First-principles data

| Compound | System | Method | Remark | Result |
|---|---|---|---|---|
| unsupported (100) nanosheet of 12 cation layers taken from the Pbcn polymorph of GeO2 (isostructural with α-PbO2) | Miller indices referred to a 4.3 × 5.3 × 4.8 Å cell, clean surface | r2SCAN+rVV10 | this method missed its lab check | surface relaxation of the metal-layer spacing d_1,2 compared with the bulk crystal (first layer outermost, mean of both surfaces) -1.6 %; surface relaxation of the metal-layer spacing d_2,3 compared with the bulk crystal (first layer outermost, mean of both surfaces) -0.2 %; surface relaxation of the metal-layer spacing d_3,4 compared with the bulk crystal (first layer outermost, mean of both surfaces) 0.2 %; surface relaxation of the metal-layer spacing d_4,5 compared with the bulk crystal (first layer outermost, mean of both surfaces) 0.1 %; surface relaxation of the metal-layer spacing d_5,6 compared with the bulk crystal (first layer outermost, mean of both surfaces) 0.1 %; surface relaxation of the metal-layer spacing d_6,7 compared with the bulk crystal (first layer outermost, mean of both surfaces) 0.1 % |
| a free-standing (111) film of 5 cation layers cut from cubic (fluorite, Fm-3m) CeO2 | with 3 × (O replaced by NH) on each face per 51 Å² cell | r2SCAN+rVV10 | not checked against measurements | surface relaxation of the metal-layer spacing d_1,2 compared with the bulk crystal (first layer outermost, mean of both surfaces) -0.3 %; surface relaxation of the metal-layer spacing d_2,3 compared with the bulk crystal (first layer outermost, mean of both surfaces) 0.0 % |